DFT results

Within rev-vdW-DF2//r2SCAN+rVV10, the reaction SnCl2(g) + H* → SnHCl2* (insertion in a surface bond) at a surface Ge atom on H-passivated Ge(110) (1.36 nm² cell) (remark: not checked against measurements) is found to have an adsorption energy prior to reaction, negative for binding of -0.60 eV and an energy change on going from the separated reactants to the product of -0.41 eV. a free-standing (211) film of 5 cation layers cut from antipolar orthorhombic (Pbca) ZrO2 (indexed on a 10.1 × 5.3 × 5.1 Å cell, at +1.5% biaxial strain, bare) was studied in r2SCAN+rVV10 (remark: not checked against measurements), where its average bond length of 2-fold coordinated surface O equals 2.00 Å, its mean Bader charge qB of μ_2-O at the surface equals -1.25 e, its average bond length of 3-fold coordinated surface O equals 2.19 Å, its mean Bader charge qB of μ_3-O at the surface equals -1.34 e, its average bond length of 4-fold coordinated surface O equals 2.21 Å and its mean Bader charge qB of μ_4-O at the surface equals -1.35 e. nickel adatom on free-standing single-layer 1T-PtS2 was studied in dielectric-dependent range-separated hybrid r2SCAN (remark: the same atoms are lower as another defect; such values missed their lab check), where its (+/0) donor level above the valence band equals 1.60 eV, its (+/0) donor level below the conduction band equals 1.56 eV, its (+1/0) charge transition level relative to the vacuum level equals -5.67 eV, its (0/-) acceptor level above the valence band equals 2.26 eV, its (0/-) acceptor level below the conduction band equals 0.90 eV and its (0/-1) charge transition level relative to the vacuum level equals -5.00 eV. An O atom (bonded to 3 In; to 3 In and 1 Zn without the defect; 2.64 Å from the defect) at an O vacancy holding one H (charge +1; as H on metal; the missing O was bonded to 1 In, 1 Ga and 2 Zn; nearest metals Ga at 1.7 Å, Zn at 2.1 Å, In at 2.5 Å, Zn at 2.8 Å and Zn at 3.5 Å) in amorphous 4:2:3 indium-gallium-zinc oxide was studied in LAK on r2SCAN geometries (remark: such values missed their lab check; a learned potential made the glass), where its ¹⁷O quadrupole coupling constant (C_Q) equals 4.32 MHz.